MACE-MPA-0 (machine-learned potential) predicts that Ag2InGaO4 (P-3m1) (remark: without LO-TO splitting) has a highest-frequency Γ mode without LO–TO splitting of 591 cm⁻¹.

r²SCAN predicts that ZnGeO3 (Amm2) has an enthalpy of formation of -1.7 eV/atom.

AM05 predicts that Zr₄CN₃ (Cmmm, no. 65) has a computed band-gap energy of 0.0 eV.

r2SCAN+rVV10 gives AlInGaBAs4 (Pm) a cell volume per atom of 21 Å^3/atom.

GGA-PBEsol predicts that ZrPtGa (P6₃/mmc, no. 194) (+1.5% uniaxial deformation along [112̄0]) has a density of states within about 0.2 eV of the Fermi energy of 0.518 states/eV per atom and an applied uniaxial stress (σ > 0 for tension) of 3.158 GPa.

HSE predicts that CaMgIn (P4/nmm, no. 129) (pressure: 1 GPa) has a density of states within about 0.2 eV of the Fermi energy of 0.423 states/eV per atom.

GGA-PBEsol gives ordered CaZn₁.₅Cd₀.₅Se₂Te (P1, no. 1) a directionally averaged hole effective mass (harmonic mean) of 0.333 m_0, a Voigt–Reuss–Hill shear modulus of 16.86 GPa, a VRH-averaged elastic modulus E of 44.59 GPa, a Poisson's ratio (Voigt–Reuss–Hill average) of 0.322 and a longitudinal wave speed cL in a polycrystal of 3.543 km/s.

r2SCAN+rVV10 gives tin sesquisulfide (Sn₂S₃) (R3̄m, no. 166) a density of states within about 0.2 eV of the Fermi energy of 0.238 states/eV per atom.

r²SCAN predicts that V₅Mo₃ (Pmm2, no. 25) (at the lattice parameters of Ti₅Mo₃) has an average nearest-neighbor distance of 2.745 Å and an average V-site bond length (first coordination sphere) of 2.951 Å.

r²SCAN gives V4CrFe (P4/mmm) (+1% biaxial strain in the (001) plane) a unit-cell parameter a of 2.917 Å, a unit-cell edge length c of 8.742 Å, a volumetric mass density of 6.958 g/cm3, an average nearest-neighbor distance of 2.503 Å, a minimum first-shell distance around Fe of 2.501 Å and a distance from iron to the furthest atom in its first coordination sphere of 2.501 Å.

GGA-PBEsol predicts that Al3GaGeO8 (Cm) has an average ε∞ of 3.424 and a static refractive index n(0) averaged over directions of 1.851.

revTPSS gives ordered Sr₀.₅Ca₀.₅O (R3̄m, no. 166) an electron effective mass m* of 0.53 m_0.